Formula & Symmetry & Case & Theory & Remark & Isotropic component of the tin-119 hyperfine tensor [MHz] & Axial component b of the tin-119 hyperfine tensor (A∥ = A$_{iso}$ + 2b) [MHz] \\
\hline
rutile SnO2 & P42/mnm & Al on Sn's site, charge +1, spin 1, about C1 symmetry, nucleus: Sn with 6 O at 2.06 to 2.11 Å, 3.64 Å from the atom with the most spin, mean of 2 alike & r²SCAN on HSE06 geometries & the isotropic part lacks core polarization & 22.7 & 0.38 \\